Computed values

orthorhombic TiSi₂ (space group Fddd, no. 70) (C54-type structure, setting with b < a < c, sheared along [110] on the (001) plane, remaining stresses relaxed to zero) was studied in r²SCAN (remark: this method missed its lab check), where its τ_ideal (true shear stress, first peak) equals 16.7 GPa and its ideal-strength-to-shear-modulus ratio equals 0.194. gaseous CrBr (name: chromium monobromide) was studied in ωB97M-V//ωB97X-D3(BJ), where its weight of Cr-centered 3d orbitals in the vertical-ionization hole orbital equals 55 %, its weight of Cr-centered 4s orbitals in the vertical-ionization hole orbital equals 35 %, its weight of Br-centered 4p orbitals in the vertical-ionization hole orbital equals 7 % and its hole-orbital RMS radius (vertical ionisation) equals 1.4 angstrom. Within rev-vdW-DF2, an ordered monolayer of the thiol C4H10S (R-SH → RS* + ½ H2, R = butyl) on clean Ag(111) (coverage 5.56 molecules nm⁻², 2 per surface cell) (remark: this kind of calculation missed its lab check; without the metal adatoms that real thiolates bind; such changes were mostly too negative) is found to have a ΔWF upon coating of -0.96 eV. A Si interstitial defect in alpha-GeTe (space group R3m, no. 160) was studied in r²SCAN+rVV10 (remark: this charge state isn't settled), where its nearest-neighbor Si-Ge distance (charge state +4) equals 2.32 angstrom, its nearest-neighbor Si-Te distance (charge state +1) equals 2.48 angstrom, its nearest-neighbor Si-Te distance (charge state -1) equals 2.44 angstrom and its nearest-neighbor Si-Te distance (charge state -2) equals 2.44 angstrom. Within RPBE on rescaled r²SCAN geometries, cleavage through a sheet of Zr on Cu sites in the (111) plane of cubic Cu (space group Fm3̄m, no. 225) (Zr coverage 4.52 atoms nm⁻² or 1 per 4 primitive 1×1 cells, no net cell charge, cleavage through a 2.06 Å interlayer gap) (remark: the same calculation in r2SCAN missed its lab check) is found to have a change in relaxed ideal work of fracture per Zr atom (energy at the new surface minus that in the bulk, negative if embrittling) of -0.37 eV and a relative change in relaxed cleavage energy compared with the pristine crystal of -11.3 %. Mo(C₆H₆)₂ on H/Mo(110) at an H precoverage of 4.6 atoms/nm² (simulation cell of 1.75 nm² in the surface plane) was studied in rev-vdW-DF2, where its Bader net charge Q_ads equals -0.62 e, its adsorption-induced work function shift Δφ equals -0.93 eV and its largest harmonic frequency of the adsorbed species equals 3099 cm⁻¹. Within DD-PBE0 on HSE06 geometries, the complex formed by a Ga vacancy and F incorporated on the N sublattice in wurtzite GaN (charge +1, spin 1, about Cs symmetry, nucleus: Ga with 4 N at 1.88 to 1.99 Å, 3.29 Å from the atom with the most spin, mean of 2 alike) (remark: the ground state is unsure; the isotropic part lacks core polarization) is found to have a ⁶⁹Ga isotropic hyperfine coupling of -12.2 MHz and a ⁶⁹Ga anisotropic hyperfine parameter b (A∥ = a + 2b) of 0.37 MHz. Within r²SCAN with a full core hole, an O atom (neighbours In at 2.03 Å (which has 6 O), In at 2.07 Å (5 O), In at 2.08 Å (5 O)) in non-crystalline In–Ga–Zn oxide with [In]:[Ga]:[Zn] = 4:2:3 (pristine structure from quench run 1, 1 eV line broadening, absolute energy scale set by the measured peak of ZnO) (remark: such values missed their lab check; a learned potential made the glass) is found to have an E_onset (O K-edge, σ = 0.25 Mb) of 531.48 eV, an O K-edge XAS centroid (528–548 eV) of 538.67 eV, an O K-edge XAS peak position (1st of 3 peaks) of 533.1 eV, an O K-edge absorption peak energy (2nd of 3 peaks) of 538.0 eV and an oxygen K-edge NEXAFS peak position (3rd peak out of 3) of 540.2 eV.